gas-phase oxygen atom transfer (OAT) reaction of Ir(CH2CHCH2)(CO)3 with N2O forming IrO(CH2CHCH2)(CO)3 and N2
functional: r2SCAN-D4//ωB97X-D3(BJ)
remark: the same calculation in ωB97M-V missed its lab check on transition metals' reaction enthalpies; a species has a lower, rearranged form
enthalpy of reaction at 298 K: 18.6 kJ mol⁻¹

gas-phase RuOF4 + HN(CH3)2 ⟶ RuO(N(CH3)2)F3 + HF
functional: PW6B95-D3(BJ)//ωB97X-D3(BJ)
remark: the same calculation in ωB97M-V missed its lab check on transition metals' reaction enthalpies
enthalpy of reaction at 298 K: -112.3 kJ mol⁻¹

the gas-phase protolysis Al(C2H5)F2 + HF → AlF3 + C2H6
functional: r2SCAN-D4//ωB97X-D3(BJ)
enthalpy of reaction at 298 K: -174.9 kJ mol⁻¹

gas-phase reaction W(CH3O)F5 + CH3OH → W(CH3O)2F4 + HF
functional: PW6B95-D3(BJ)//ωB97X-D3(BJ)
remark: the same calculation in ωB97M-V missed its lab check on transition metals' reaction enthalpies
enthalpy of reaction at 298 K: -8.7 kJ mol⁻¹

gas-phase ligand exchange GaF3 + Si(CH3)3(N(CH3)2) → Ga(N(CH3)2)F2 + SiF(CH3)3
functional: ωB97M-V//ωB97X-D3(BJ)
remark: not checked against measurements
enthalpy of reaction at 298 K: -75.1 kJ mol⁻¹
Gibbs free energy of the products relative to the reactants at 100 °C and 1 bar: -76.2 kJ mol⁻¹
Gibbs free energy of the products relative to the reactants at 200 °C and 1 bar: -76.5 kJ mol⁻¹
Gibbs free energy of the products relative to the reactants at 300 °C and 1 bar: -76.8 kJ mol⁻¹
Gibbs free energy of the products relative to the reactants at 400 °C and 1 bar: -77.1 kJ mol⁻¹

gas-phase abstraction Pt(MeCp)(CH3)3 + F → Pt(cyclo[C(CH2)CHCHCHCH])(CH3)3 + HF
functional: PBE0-D3(BJ)//ωB97X-D3(BJ)
remark: the same calculation in ωB97M-V missed its lab check on transition metals' reaction enthalpies
enthalpy of reaction at 298 K: -179.0 kJ mol⁻¹

bimolecular gas-phase exchange SnH3(CH3) + SiH4 → SnH4 + SiH3CH3
functional: r2SCAN-D4//ωB97X-D3(BJ)
remark: not checked against measurements
enthalpy of reaction at 298 K: -20.3 kJ mol⁻¹

the gas-phase protolysis Zr(CH3O)2Cl2 + CH3OH → Zr(CH3O)3Cl + HCl
functional: r2SCAN-D4//ωB97X-D3(BJ)
remark: the same calculation in ωB97M-V missed its lab check on transition metals' reaction enthalpies
enthalpy of reaction at 298 K: 25.0 kJ mol⁻¹

gas-phase reaction RuH(O)F3 + H2 → RuH2(O)F2 + HF
functional: PW6B95-D3(BJ)//ωB97X-D3(BJ)
remark: the same calculation in ωB97M-V missed its lab check on transition metals' reaction enthalpies; a species has a lower, rearranged form
enthalpy of reaction at 298 K: -45.7 kJ mol⁻¹

gas-phase silylation Hf(N(CH3)2)3Cp + SiH4 → Hf(N(CH3)2)3(SiH3) + CpH
functional: PBE0-D3(BJ)//ωB97X-D3(BJ)
remark: not checked against measurements
enthalpy of reaction at 298 K: 150.4 kJ mol⁻¹

the gas-phase insertion Mo((CH3)3CN)2Cl2 + SiH2 → Mo((CH3)3CN)2(SiH2Cl)Cl
functional: r2SCAN-D4//ωB97X-D3(BJ)
remark: the same calculation in ωB97M-V missed its lab check on transition metals' reaction enthalpies
enthalpy of reaction at 298 K: -237.0 kJ mol⁻¹

the gas-phase protolysis RhCl(PF3)2 + CH3CH(CH3)OH → Rh(CH3CH(CH3)O)(PF3)2 + HCl
functional: ωB97M-V//ωB97X-D3(BJ)
remark: this method missed its lab check on transition metals' reaction enthalpies
enthalpy of reaction at 298 K: 75.8 kJ mol⁻¹
Gibbs free energy of the products relative to the reactants at 100 °C and 1 bar: 91.6 kJ mol⁻¹
Gibbs free energy of the products relative to the reactants at 200 °C and 1 bar: 96.3 kJ mol⁻¹
Gibbs free energy of the products relative to the reactants at 300 °C and 1 bar: 100.9 kJ mol⁻¹
Gibbs free energy of the products relative to the reactants at 400 °C and 1 bar: 105.4 kJ mol⁻¹

gas-phase protolysis Hf(N(CH3)2)3Cp + HI → Hf(N(CH3)2)2CpI + HN(CH3)2
functional: PBE0-D3(BJ)//ωB97X-D3(BJ)
remark: the same calculation in ωB97M-V missed its lab check on transition metals' reaction enthalpies
enthalpy of reaction at 298 K: -114.8 kJ mol⁻¹

the gas-phase ligand exchange WHCl5 + SiH4 → WH2Cl4 + SiH3Cl
functional: PW6B95-D3(BJ)//ωB97X-D3(BJ)
remark: not checked against measurements
enthalpy of reaction at 298 K: -48.0 kJ mol⁻¹

gas-phase ligand exchange Ir(EtCp)(cod) + AlCl3 → Ir(cod)Cl + Al(EtCp)Cl2, cod: 1,5-cyclooctadiene
functional: PW6B95-D3(BJ)//ωB97X-D3(BJ)
remark: not checked against measurements
enthalpy of reaction at 298 K: 141.0 kJ mol⁻¹

gas-phase reaction Mo(MeCp)(CO)(NO) + Si(OH)(CH3)(OSiH3)2 → MoH(OSi(CH3)(OSiH3)2)(MeCp)(CO)(NO), second reactant: a molecular model of a silanol beside a methyl; surface modeled: a low-k organosilicate
functional: r2SCAN-D4//ωB97X-D3(BJ)
remark: not checked against measurements; the path may end in a higher isomer of the product
enthalpy of reaction at 298 K: -135.4 kJ mol⁻¹

gas-phase oxidative addition Cu(hfac) + H2O → CuH(hfac)(OH), hfac: hexafluoroacetylacetonate
functional: PBE0-D3(BJ)//ωB97X-D3(BJ)
remark: the same calculation in ωB97M-V missed its lab check on transition metals' reaction enthalpies; a species has a lower, rearranged form
enthalpy of reaction at 298 K: 108.4 kJ mol⁻¹

bimolecular gas-phase exchange ZrH3Cl + SiH4 → ZrH4 + SiH3Cl
functional: r2SCAN-D4//ωB97X-D3(BJ)
remark: not checked against measurements
enthalpy of reaction at 298 K: 143.5 kJ mol⁻¹

oxidative addition reaction Ru(CO)3 + PH3 → RuH(PH2)(CO)3 in the gas phase
functional: PW6B95-D3(BJ)//ωB97X-D3(BJ)
remark: the same calculation in ωB97M-V missed its lab check on transition metals' reaction enthalpies
enthalpy of reaction at 298 K: -156.4 kJ mol⁻¹

bimolecular gas-phase exchange Ru(CH3)Cl3 + Al(CH3)3 → Ru(CH3)2Cl2 + Al(CH3)2Cl
functional: PBE0-D3(BJ)//ωB97X-D3(BJ)
remark: not checked against measurements; a ground state's spin is unsure
enthalpy of reaction at 298 K: -127.0 kJ mol⁻¹

gas-phase reaction WBr3Cl2 + HCl → WBr2Cl3 + HBr
functional: PBE0-D3(BJ)//ωB97X-D3(BJ)
remark: the same calculation in ωB97M-V missed its lab check on transition metals' reaction enthalpies; strong spin-orbit coupling is left out
enthalpy of reaction at 298 K: 3.8 kJ mol⁻¹

gas-phase protolysis Ru(Me-amd)2(CO)2 + HCOOH → Ru(Me-amd)(HCOO)(CO)2 + HMe-amd, HMe-amd: N,N'-dimethylacetamidine, Me-amd: N,N'-dimethylacetamidinate
functional: PW6B95-D3(BJ)//ωB97X-D3(BJ)
remark: the same calculation in ωB97M-V missed its lab check on transition metals' reaction enthalpies
enthalpy of reaction at 298 K: 3.7 kJ mol⁻¹

gas-phase abstraction Rh(EtCp)(cod) + H → Rh(cyclo[CH2CH2CHCHCH2CHCHCH])(EtCp) + H2, cod: 1,5-cyclooctadiene
functional: PW6B95-D3(BJ)//ωB97X-D3(BJ)
remark: the same calculation in ωB97M-V missed its lab check on transition metals' reaction enthalpies
enthalpy of reaction at 298 K: -73.1 kJ mol⁻¹

gas-phase reaction W(NH2)2Cl4 + NH3 → W(NH2)3Cl3 + HCl
functional: CCSD(T)//ωB97X-D3(BJ)
remark: the same calculation in ωB97M-V missed its lab check on transition metals' reaction enthalpies
enthalpy of reaction at 298 K: 6.5 kJ mol⁻¹

insertion reaction TaCl5 + GeH2 → Ta(GeH2Cl)Cl4 in the gas phase
functional: CCSD(T)//ωB97X-D3(BJ)
remark: the same calculation in ωB97M-V missed its lab check on transition metals' reaction enthalpies; the bond is only partly broken in the product
enthalpy of reaction at 298 K: -150.7 kJ mol⁻¹

abstraction reaction WCl5 + GeH3 → WCl4 + GeH3Cl in the gas phase
functional: PBE0-D3(BJ)//ωB97X-D3(BJ)
remark: the same calculation in ωB97M-V missed its lab check on transition metals' reaction enthalpies; strong spin-orbit coupling is left out
enthalpy of reaction at 298 K: -147.5 kJ mol⁻¹

abstraction reaction Zn(C2H5)2 + NH2 → Zn(C2H4)(C2H5) + NH3 in the gas phase
functional: r2SCAN-D4//ωB97X-D3(BJ)
enthalpy of reaction at 298 K: -62.4 kJ mol⁻¹

bimolecular gas-phase exchange SiH(OCH3)3 + BH3 → SiH2(OCH3)2 + BH2OCH3
functional: CCSD(T)//ωB97X-D3(BJ)
remark: not checked against measurements
enthalpy of reaction at 298 K: -33.2 kJ mol⁻¹